Simulation summary

According to PET-OMat-S (machine-learned potential), Al2Cu (P-3m1) (+1.5% biaxial strain in the (11-20) plane) has an energy relative to the unstrained structure of 3.365 meV/atom and a mean biaxial stress (tension positive) of 2.578 GPa.
At the PBEsol level, BaSrRu₂O₆ (P4/mmm, #123) (at 3 GPa) shows a V/N of 12.1 Å3/atom.
According to r2SCAN+rVV10, MnRu₂Al (I4/mmm, #139) ((001) in-plane biaxial strain of -3%) has a theoretical energy band gap of 0.00 eV.
At the PET-OMAD-S (machine-learned potential) level, SnGe (I-4m2) (+2.4% uniaxial strain along [110]) shows a V/N of 22.8 Å3/atom.